formula & symmetry & case & method & remark & A_iso(⁶⁹Ga) [MHz] & dipolar hyperfine coupling T(⁶⁹Ga) (A∥ = A_iso + 2T) [MHz] \\
\hline
wurtzite GaN & P6₃mc & (B_Ga + Mn_Ga) complex, charge 0, spin 2, about C1 symmetry, nucleus: Ga with 4 N at 1.93 to 1.96 Å, 3.28 Å from the atom with the most spin & r²SCAN on HSE06 geometries & the isotropic part lacks core polarization; in a test radical the isotropic part was over 25% off the all-electron value & 17.1 & 1.05 \\